First-principles data

Cs$_{2}$Se$_{2}$O$_{5}$ [No. 1]
functional: HSE06
calculated energy gap: 5.15 eV

RbIn4I5 [I4/m], +1.5% biaxial strain in the (001) plane
functional: mTASK
calculated energy gap: 3.66 eV

cubic Cs$_{2}$AgBiBr$_{6}$
functional: TASK
calculated energy gap: 2.36 eV
experiment: band gap = 1.95 eV (double perovskite, single crystal, indirect)

NaBa$_{4}$CuC$_{2}$O$_{10}$ [No. 121], at a pressure of 3 GPa
functional: DD-RSH-CAM
calculated energy gap: 5.18 eV